First-principles data

Compound  Symmetry  Case  Theory  Remark  Result
tetragonal intermetallic CaPt2Au4  I4/mmm  ε_[110] = +1.2%, uniaxial  PET-OMat-S (machine-learned potential)  -  average volume per atom 19.1 Å3/atom
tetragonal Ca2IrNi3P4 (calcium iridium nickel phosphide)  P-4m2  -  DFT-PBEsol  -  density 6.591 g/cm3; average nearest-neighbour interatomic distance 2.415 angstrom; lattice constant a 3.937 angstrom; c lattice constant 9.303 angstrom; average Ir-site bond length (4 nearest neighbors) 2.362 angstrom
KAlTe2  Immm  -  SCAN+rVV10  -  relative energy E_rel (reference: C2/c structure) 63.41 meV/atom
CaYCo  Cmcm  spins alternating (001) planes  DFT (r2SCAN)  -  near-Fermi-level density of states (DOS, window half-width ≈ 0.4 eV) 0.846 states/eV per atom; largest atomic spin magnetic moment 1.341 μ_B; ΔE vs. the FM-initialized calculation 152.7 meV per Co atom
rhombohedral PbMgS2 (lead magnesium sulfide)  R-3m  at 1.5 GPa  DFT-PBEsol  -  average volume per atom 21.0 Å3/atom
rhombohedral Cs6BiSbS6  R3m  -  DFT-PBEsol  -  formation energy per atom -0.94 eV/atom
W2TaSe4Te2  P3m1  -  rVV10  -  near-Fermi-level density of states (DOS, window half-width ≈ 0.2 eV) 0.555 states/eV per atom
wurtzite InSb  P6_3mc  -  OFR2  -  relative energy E_rel (reference: C2/m structure) -278.7 meV/atom
CdInPS  R3m  -  B3LYP  -  calculated VBM–CBM gap 1.65 eV
Ra2SH2  I4/mmm  -  LAK  -  me* 0.39 m₀
rhombohedral Sc2CI2  R-3m  initial space group R-3m  HSE06+D3  -  density 5.062 g/cm3; average nearest-neighbour interatomic distance 2.613 angstrom; lattice constant a 3.633 angstrom; c lattice constant 30.63 angstrom; shortest Sc nearest-neighbor distance 2.405 angstrom
orthorhombic Ce2O2Cl5  Cmmm  biaxially strained by -1.5% in the (010) plane  r2SCAN+D3(BJ)-ATM  doubtful  near-Fermi-level density of states (DOS, window half-width ≈ 0.2 eV) 0.657 states/eV per atom